Crystal, System, Theory, Remark, Enthalpy at 298 K relative to the separated reactants [kJ/mol]
an intermediate of the gas-phase ligand exchange Ni(dmap)2 + AlH3 → NiH(dmap) + AlH2(dmap), "singlet, with both the old and the new bonds, off the path; dmap: 1-dimethylamino-2-propoxide", r2SCAN-D4//ωB97X-D3(BJ), not checked against measurements; spin-contaminated, -174.8
"post-reactive complex for W(CH3)3F3 + Al(CH3)3 → W(CH3)4F2 + Al(CH3)2F (ligand exchange, gas phase)", singlet, ωB97M-V//ωB97X-D3(BJ), not checked against measurements, -165.2
"post-reactive complex for WBr5 + SiH(CH3)3 → WHBr4 + SiBr(CH3)3 (ligand exchange, gas phase)", doublet, ωB97M-V//ωB97X-D3(BJ), not checked against measurements; strong spin-orbit coupling is left out, -75.1
product complex of the gas-phase ligand exchange SiH2(CH2CH3)(N(CH3)2) + Zn(C2H5)2 → SiH(CH2CH3)2(N(CH3)2) + ZnH(C2H5), singlet, PBE0-D3(BJ)//ωB97X-D3(BJ), not checked against measurements, -69.7
prereaction complex for the ligand exchange Ta(CH3)3Cl2(g) + SiCl(CH3)3(g) → Ta(CH3)2Cl3(g) + Si(CH3)4(g), singlet, ωB97M-V//ωB97X-D3(BJ), not checked against measurements, -15.6
product complex of the gas-phase protolysis Sc(Me-amd)3 + CH3OH → Sc(Me-amd)2(CH3O) + HMe-amd, "singlet; HMe-amd: N,N'-dimethylacetamidine, Me-amd: N,N'-dimethylacetamidinate", r2SCAN-D4//ωB97X-D3(BJ), not checked against measurements, -92.9
intermediate of the gas-phase ligand exchange Ta(N(CH3)2)5 + Al(CH3)3 → Ta(N(CH3)2)4(CH3) + Al(N(CH3)2)(CH3)2, "singlet, with both the old and the new bonds", ωB97M-V//ωB97X-D3(BJ), not checked against measurements, -84.9
gas-phase adduct of Sn(CH3O)2Cl2 with CH3OH preceding protonolysis to Sn(CH3O)3Cl and HCl, singlet, PW6B95-D3(BJ)//ωB97X-D3(BJ), not checked against measurements, -52.6
gas-phase adduct of HfHF3 with H2 preceding protonolysis to HfH2F2 and HF, singlet, ωB97M-V//ωB97X-D3(BJ), not checked against measurements, -2.5
product complex of the gas-phase ligand exchange Ta((CH3)3CN)(N(CH3)2)3 + SiH(CH3)3 → TaH((CH3)3CN)(N(CH3)2)2 + Si(CH3)3(N(CH3)2), singlet, r2SCAN-D4//ωB97X-D3(BJ), not checked against measurements, 6.3
the product complex of the gas-phase ligand exchange Sb(N(CH3)2)3 + AlH3 → SbH(N(CH3)2)2 + AlH2(N(CH3)2), singlet, ωB97M-V//ωB97X-D3(BJ), not checked against measurements, -223.5
entrance-channel complex of the gas-phase MoI4 + SiH3N(CH3)2 → Mo(N(CH3)2)I3 + SiH3I exchange reaction, triplet, PW6B95-D3(BJ)//ωB97X-D3(BJ), not checked against measurements, -56.6
Ga(CH3)3···Br pre-reaction complex for gas-phase abstraction leading to Ga(CH2)(CH3)2 + HBr, doublet, PW6B95-D3(BJ)//ωB97X-D3(BJ), not checked against measurements, -113.4
reactant complex of the gas-phase ligand exchange Ir(acac)3 + AlH3 → IrH(acac)2 + AlH2(acac), singlet; acac: acetylacetonate, PW6B95-D3(BJ)//ωB97X-D3(BJ), not checked against measurements, -91.0
reactant complex of the gas-phase oxygen transfer Rh(EtCp) + N2O → RhO(EtCp) + N2, triplet, r2SCAN-D4//ωB97X-D3(BJ), not checked against measurements, -108.7
Nb(CH3O)5···Cl pre-reaction complex for gas-phase abstraction leading to Nb(CH3O)4(HCHO) + HCl, doublet, ωB97M-V//ωB97X-D3(BJ), not checked against measurements, -82.6
the reactant complex of the gas-phase abstraction Ru(C6H6)(chd) + Br → Ru(cyclo[CH2CHCHCHCHCH])(C6H6) + HBr, "doublet; chd: 1,3-cyclohexadiene", ωB97M-V//ωB97X-D3(BJ), not checked against measurements, -117.2
the reactant complex of the gas-phase protolysis Al(NH2)2Cl + NH3 → Al(NH2)3 + HCl, singlet, PW6B95-D3(BJ)//ωB97X-D3(BJ), not checked against measurements, -98.7
gas-phase complex formed between RuF5 and HN(CH3)2 before protolysis releases HF and leaves Ru(N(CH3)2)F4, quartet, ωB97M-V//ωB97X-D3(BJ), not checked against measurements, -247.8
the reactant complex of the gas-phase protolysis RhCl3 + CH3CH(CH3)OH → Rh(CH3CH(CH3)O)Cl2 + HCl, singlet, ωB97M-V//ωB97X-D3(BJ), not checked against measurements; a ground state's spin is unsure, -117.9
product complex of the gas-phase protolysis Rh(CH2CHCHCH2)Cp + CH3CH2OH → Rh(CH2CHCHCH2)(CH3CH2O) + CpH, singlet, PBE0-D3(BJ)//ωB97X-D3(BJ), not checked against measurements, 93.8
intermediate in the insertion reaction HfF4 + SiHCl → Hf(SiHClF)F3 in the gas phase, "singlet, with both the old and the new bonds", PBE0-D3(BJ)//ωB97X-D3(BJ), not checked against measurements, -106.8
intermediate in the gas-phase protonolysis reaction Ta(OH)3Br2 + H2O → Ta(OH)4Br + HBr, "singlet, whose only reacting bonds are the old H-O and the new Ta-O", PW6B95-D3(BJ)//ωB97X-D3(BJ), not checked against measurements, -10.1
product complex of the gas-phase protolysis Ir(CH2CHCHCH2)Cp + N2H4 → Ir(CH2CHCHCH2)(NH2NH) + CpH, singlet, r2SCAN-D4//ωB97X-D3(BJ), not checked against measurements, 47.2
intermediate of the gas-phase ligand exchange Ru(CH2CHCH2)2(cod) + Al(CH3)3 → Ru(CH2CHCH2)(CH3)(cod) + Al(CH2CHCH2)(CH3)2, "singlet, with both the old and the new bonds; cod: 1,5-cyclooctadiene", r2SCAN-D4//ωB97X-D3(BJ), not checked against measurements, 57.1
"post-reactive complex for WF6 + GeH4 → WHF5 + GeH3F (ligand exchange, gas phase)", singlet, r2SCAN-D4//ωB97X-D3(BJ), not checked against measurements, 89.6
gas-phase adduct of Al(C2H5)3 with CH3CH2OH preceding protonolysis to Al(CH3CH2O)(C2H5)2 and C2H6, singlet, PBE0-D3(BJ)//ωB97X-D3(BJ), not checked against measurements, -83.4
reactant complex of the gas-phase oxidative addition Rh(MeCp) + PH3 → RhH(MeCp)(PH2), triplet, PBE0-D3(BJ)//ωB97X-D3(BJ), not checked against measurements, -163.0
product complex of the gas-phase protolysis Sc(MeCp)3 + HI → Sc(MeCp)2I + MeCpH, singlet; MeCpH: 1-methylcyclopentadiene, PW6B95-D3(BJ)//ωB97X-D3(BJ), not checked against measurements, -142.7
reactant complex of the gas-phase ligand exchange PtH(CH3)2Cp + BH3 → PtH2(CH3)Cp + BH2CH3, singlet, PBE0-D3(BJ)//ωB97X-D3(BJ), not checked against measurements, -53.7
prereaction complex for the ligand exchange Ir(CH2CHCH2)(CO)3(g) + Zn(C2H5)2(g) → Ir(C2H5)(CO)3(g) + Zn(CH2CHCH2)(C2H5)(g), singlet, PBE0-D3(BJ)//ωB97X-D3(BJ), not checked against measurements, -13.8
intermediate of the gas-phase ligand exchange PtF6 + SiH3N(CH3)2 → Pt(N(CH3)2)F5 + SiH3F, "triplet, whose only reacting bonds are the old Pt-F and the new Si-F", PBE0-D3(BJ)//ωB97X-D3(BJ), not checked against measurements; strong spin-orbit coupling is left out, -249.0